DFT results

SevenNet-l3i5 (machine-learned potential) predicts that K at the Cs position (KCs) in CdLiCsTe2 (I-4m2) (1 in every 9 substituted) has a substitutional energy of 0.20 eV.
DFT-HSE06 gives an isolated sheet of Mo2SeTe3 (P2/m) (1 ML) (remark: doubtful: it includes the strain energy of another functional's geometry) a formation enthalpy of -0.42 eV/atom.
DFT-HSE06 gives Pb at the Bi position (PbBi) in BiPd4Pt (C2/m) (1 in every 6 substituted) (remark: doubtful: it includes the strain energy of another functional's geometry) a substitutional energy of 0.02 eV.
DFT-r2SCAN gives VP2O7 (C2/c) a maximum site-projected spin moment of 0.790 μB.